| Formula | Space group | System | Method | Mean outward shift of the defect site's first shell of neighbours [Å] | Largest shift of a host atom [Å] |
|---|---|---|---|---|---|
| Ti7Co3 | P63mc | Ti_Co^0 defect, 40-atom supercell | r2SCAN | 0.213 | 0.484 |
| Ti4GeSb7 | Pm | neutral Ti vacancy (site 3 of 4), 24-atom cell | r2SCAN | 0.002 | 0.168 |
| SrYPt2P2 | P-3m1 | Va_Y^0 defect, 24-atom supercell | r2SCAN | -0.014 | 0.036 |
| niobium gallium carbide (Nb2GaC) | R3m | Va_C^0 defect, 28-atom supercell | r2SCAN | -0.007 | 0.045 |
| ordered Sn0.5Ge0.5 | R3m | Va_Sn^0 defect (site 5 of 7), 42-atom supercell | r2SCAN | -0.685 | 2.413 |
| RuRhPt6 | P4/mmm | Ru_Rh^0 defect, 32-atom supercell | r2SCAN | -0.013 | 0.020 |
| Sc4ZrN4 | I4/m | neutral Sc vacancy, 36-atom cell | r2SCAN | 0.141 | 0.177 |
| Sr2Ti2O5 | P4/mmm | Va_Ti^0 defect, 36-atom supercell | r2SCAN | 0.146 | 0.327 |
| Ti5O | C2/c | neutral O vacancy, 36-atom cell | r2SCAN | -0.014 | 0.062 |
| Ca3Ni2Zn2Sb4 | P-3m1 | Va_Sb^0 defect (4-fold site), 33-atom supercell | r2SCAN | -0.273 | 0.732 |
| Sc3AuO6 | P-1 | Au_Sc^0 defect (6-fold site), 30-atom supercell | HSE06 | 0.101 | 0.500 |
| LaY5Al4 | P4/mmm | Va_Al^0 defect (site 1 of 2), 40-atom supercell | r2SCAN | -0.069 | 0.113 |
| SnGe4S4Te | Cm | Va_S^0 defect (site 1 of 4), 30-atom supercell | PBEsol | -0.068 | 0.351 |
| KBa2O6I | R-3 | Va_O^0 defect, 30-atom supercell | r2SCAN | -0.179 | 0.347 |
| Mg2ScZn | P4mm | Zn_Mg^0 defect (12-fold site), 32-atom supercell | r2SCAN | -0.052 | 0.069 |
| TaW5Mo4 | P4/mmm | Mo_W^0 defect (site 3 of 3), 40-atom supercell | r2SCAN | -0.001 | 0.003 |
| Ti4SiC2As | P-6m2 | Va_Si^0 defect, 32-atom supercell | r2SCAN | 0.014 | 0.180 |
| MnMoP2 | P63/mmc | Mn_P^0 defect, 32-atom supercell | PBEsol | 0.110 | 0.227 |
| ordered Ga0.75Al0.25Sb | C2221 | Va_Ga^0 defect (site 1 of 2), 32-atom supercell | r2SCAN | -0.240 | 0.269 |
| TaNb2W4Mo | Pmmm | Mo_Ta^0 defect, 32-atom supercell | r2SCAN | -0.025 | 0.030 |
| InGaAl4As6 | P3m1 | neutral Al vacancy (site 4 of 4), 48-atom cell | r2SCAN | -0.076 | 0.108 |
| Mo6CoPt | P4/mmm | Mo_Co^0 defect, 32-atom supercell | r2SCAN | 0.075 | 0.171 |
| CdHg4Se3Te2 | Cm | Va_Hg^0 defect (site 1 of 4), 30-atom supercell | r2SCAN | -0.223 | 0.329 |
| CuZn15 | P-6m2 | Va_Zn^0 defect (site 3 of 5), 48-atom supercell | r2SCAN | -0.060 | 0.119 |